First-principles data

## Zn2CdHgSe4 [P-42m]
PBE results
calculated band-gap energy: 0.26 eV